Q: What does DFT (r2SCAN) give for Ba2LaBiO6 (I4/m)?
A: The electron effective mass for density of states calculations is 0.77 m0, the CB effective density of states at room temperature is 1.7e+19 cm⁻³, the E_CB2 − E_CB1 is 3.35 eV, the mh is 1.9 m0, the hole density-of-states effective mass is 5.5 m0 and the effective density of states in the valence band at room temperature is 3.3e+20 cm⁻³.

Task: estimate the r2SCAN+rVV10 result for Na3DyCl6 (P21/c).
Answer: electron effective mass for density of states calculations 13 m0, CB effective density of states at room temperature 1.2e+21 cm⁻³, E_CB2 − E_CB1 0.00 eV, mh 3.7 m0, hole density-of-states effective mass 4.4 m0 and effective density of states in the valence band at room temperature 2.3e+20 cm⁻³

Q: What does r2SCAN+U give for GaCrAsO6 (P42nm)?
A: The electron effective mass for density of states calculations is 6.7 m0, the CB effective density of states at room temperature is 4.3e+20 cm⁻³, the gap to the next-higher conduction band in the same spin channel is 0.00 eV, the separation between the spin-up and spin-down conduction band minima is 1.90 eV, the mh is 2.3 m0 and the hole density-of-states effective mass is 2.1 m0.

Q: What does r2SCAN+rVV10 give for Ag5CdCl12 (P-1)?
A: The electron effective mass for density of states calculations is 13 m0, the CB effective density of states at room temperature is 1.1e+21 cm⁻³, the gap to the next-higher conduction band in the same spin channel is 0.04 eV, the mh is 16 m0, the in-plane hole effective mass is 13 m0 and the hole density-of-states effective mass is 11 m0.

Task: estimate the DFT (r2SCAN) result for Ag3TaS4 (Pmn21).
Answer: electron effective mass for density of states calculations 4.7 m0, CB effective density of states at room temperature 2.6e+20 cm⁻³, E_CB2 − E_CB1 0.00 eV, mh 0.97 m0, hole density-of-states effective mass 0.95 m0 and effective density of states in the valence band at room temperature 2.3e+19 cm⁻³

Task: estimate the r2SCAN+rVV10 result for TmCdInCl6 (P-31c).
Answer: electron effective mass for density of states calculations 0.70 m0, CB effective density of states at room temperature 1.5e+19 cm⁻³, E_CB2 − E_CB1 0.16 eV, mh 1.3 m0, hole density-of-states effective mass 1.9 m0 and effective density of states in the valence band at room temperature 6.6e+19 cm⁻³

Task: estimate the r2SCAN+rVV10 result for HgGa2Se2S2 (C2).
Answer: electron effective mass for density of states calculations 0.18 m0, CB effective density of states at room temperature 2e+18 cm⁻³, E_CB2 − E_CB1 1.61 eV, mh 0.63 m0, hole density-of-states effective mass 0.66 m0 and effective density of states in the valence band at room temperature 1.3e+19 cm⁻³

Q: What does DFT (r2SCAN) give for Ag3HgBr2F6 (C2/m)?
A: The electron effective mass for density of states calculations is 2.1 m0, the CB effective density of states at room temperature is 7.6e+19 cm⁻³, the gap to the next-higher conduction band in the same spin channel is 0.06 eV, the mh is 0.97 m0, the hole density-of-states effective mass is 0.91 m0 and the effective density of states in the valence band at room temperature is 2.2e+19 cm⁻³.

Q: What does DFT (r2SCAN) give for AlH3 (R-3c)?
A: The electron effective mass for density of states calculations is 0.35 m0, the CB effective density of states at room temperature is 5.2e+18 cm⁻³, the E_CB2 − E_CB1 is 3.38 eV, the mh is 2.4 m0, the hole density-of-states effective mass is 15 m0 and the effective density of states in the valence band at room temperature is 1.5e+21 cm⁻³.

Q: What does DFT (r2SCAN) give for Zn2SiO4 (I-42d)?
A: The electron effective mass for density of states calculations is 0.36 m0, the CB effective density of states at room temperature is 5.4e+18 cm⁻³, the E_CB2 − E_CB1 is 3.79 eV, the mh is 5.2 m0, the hole density-of-states effective mass is 15 m0 and the effective density of states in the valence band at room temperature is 1.5e+21 cm⁻³.

Q: What does r2SCAN+U give for Mn3(PO4)2 (P21/c)?
A: The electron effective mass for density of states calculations is 0.53 m0, the CB effective density of states at room temperature is 9.7e+18 cm⁻³, the gap to the next-higher conduction band in the same spin channel is 0.91 eV, the mh is 6.8 m0, the hole density-of-states effective mass is 6.3 m0 and the effective density of states in the valence band at room temperature is 3.9e+20 cm⁻³.

Q: What does r2SCAN+U give for LiTiF4 (Cmmm)?
A: The electron effective mass for density of states calculations is 34 m0, the CB effective density of states at room temperature is 4.9e+21 cm⁻³, the gap to the next-higher conduction band in the same spin channel is 0.11 eV, the mh is 24 m0, the hole density-of-states effective mass is 33 m0 and the effective density of states in the valence band at room temperature is 4.7e+21 cm⁻³.

Task: estimate the DFT (r2SCAN) result for KRaBiTeO6 (P4/nmm).
Answer: electron effective mass for density of states calculations 0.83 m0, CB effective density of states at room temperature 1.9e+19 cm⁻³, E_CB2 − E_CB1 0.00 eV, mh 0.73 m0, hole density-of-states effective mass 2.3 m0 and effective density of states in the valence band at room temperature 8.6e+19 cm⁻³

Task: estimate the DFT (r2SCAN) result for AcReO4F2 (P1).
Answer: electron effective mass for density of states calculations 8.6 m0, CB effective density of states at room temperature 6.3e+20 cm⁻³, E_CB2 − E_CB1 0.02 eV, mh 7.0 m0, hole density-of-states effective mass 12 m0 and effective density of states in the valence band at room temperature 1.1e+21 cm⁻³

Q: What does r2SCAN+U give for LiFeSi2O6 clinopyroxene (P21/c)?
A: The electron effective mass for density of states calculations is 25 m0, the CB effective density of states at room temperature is 3.1e+21 cm⁻³, the gap to the next-higher conduction band in the same spin channel is 0.00 eV, the mh is 5.2 m0, the hole density-of-states effective mass is 8.1 m0 and the effective density of states in the valence band at room temperature is 5.8e+20 cm⁻³.

Task: estimate the DFT (r2SCAN) result for RbKFe4S6 (Amm2).
Answer: electron effective mass for density of states calculations 15 m0, CB effective density of states at room temperature 1.5e+21 cm⁻³, gap to the next-higher conduction band in the same spin channel 0.00 eV, mh 7.8 m0, hole density-of-states effective mass 9.2 m0 and effective density of states in the valence band at room temperature 7e+20 cm⁻³